First-principles data

[evGW@r2SCAN] Y₂SeO₆ (I4̄2m, no. 121), with the lattice vectors of Y₂SO₆: calculated band gap = 7.53 eV
[WC] rhombohedral Bi (R-3m), +1% biaxial strain in the (10-10) plane: calculated band gap = 0.00 eV [expt.: unstrained Bi (R-3m): smallest direct gap 0.01 eV (0 K, L-point gap of a semimetal, indirect band overlap)]
[r2SCAN+D3(BJ)] HfTaSe4 (P-3m1): density of electronic states g(E) within roughly 0.2 eV on either side of the Fermi level = 0.389 states/eV per atom
[r2SCAN+D3(BJ)] C₅H₅ClIAs (P2₁/m, no. 11), at p = 3 GPa: average volume per atom = 13.4 Å3/atom
[r2SCAN] Cu₂TiS₂Te (Imm2, no. 44): E_f = -0.68 eV per atom
[MACE-MPA-0 (machine-learned potential)] CdCuTiSe₄ (I4̄, no. 82) (remark: doubtful: it relaxed to a cell whose proportions differ from the given one's by over 8%): lowest Γ-point phonon frequency excluding acoustic modes (imaginary reported as negative) = 37.94 cm-1
[r2SCAN+D3(BJ)-ATM] C₂N₄O₄S₃ (C2/c, no. 15): calculated lowest direct band-gap energy E_dir = 1.957 eV
[LDA] K3AsS4 (I-43m), on the lattice of Rb3AsS4: electron effective mass = 0.78 mₑ
[r2SCAN+rVV10] Ni₂AsI (R3m, no. 160): density of electronic states g(E) within roughly 0.2 eV on either side of the Fermi level = 1.094 states/eV per atom, mean magnitude of the group velocity on the Fermi surface = 2.571 10⁵ m/s
[r2SCAN] TiTaMoCo (Imm2, no. 44): magnetization M = 0.35 Bohr magnetons per atom
[r2SCAN] Hf₅TaAg₂ (P4̄m2, no. 115), +1.2% axial strain in the [001] direction: average volume per atom = 20.1 Å3/atom
[r2SCAN] Y₆Ag₄AlGa (C2/m, no. 12): average volume per atom = 23.7 Å3/atom
[AM05] PbCoS₂ (P4/nmm, no. 129), ferromagnetic (110) planes stacked antiferromagnetically (remark: doubtful): largest atomic spin magnetic moment = 0.000 Bohr magnetons
[PBEsol] RbPbAs (P6₃mc, no. 186): directionally averaged hole effective mass (harmonic mean) = 0.387 mₑ, polycrystalline shear modulus in the Voigt-Reuss-Hill approximation = 12.72 GPa, VRH-averaged elastic modulus E = 32.13 GPa, elastic stiffness constant C11 = 43.30 GPa, elastic stiffness constant C12 = 16.61 GPa
[HSE06+D3] ZrTi₃Se₁₂ (Cm, no. 8), +1% strain along [100], no Poisson relaxation: calculated lowest direct band-gap energy E_dir = 0.875 eV, elastic strain energy = 0.504 meV/atom, longitudinal stress in uniaxial tension (+) or compression (−) = 0.936 GPa
[HLE16] MgGa2Te4 (Aem2): lowest photon energy hν with α ≥ 10 μm⁻¹ = 2.140 eV, reflectivity at 589 nm = 28.00 %, index of refraction at 589 nm = 3.177, optical constant k at λ = 589 nm = 0.451, index of refraction at 193 nm = 1.745, optical constant k at λ = 193 nm = 1.847